Q: What does RPBE give for Sc substituting for Al at the Σ11 (113)[1-10] symmetric tilt grain boundary in L12 Al3Sc (segregant areal density 0.9 nm^-2) (remark: not checked against measurements)?
A: The ΔE_seg, most stable site, referenced to the like site in bulk Al₃Sc (negative for binding) is -0.51 eV.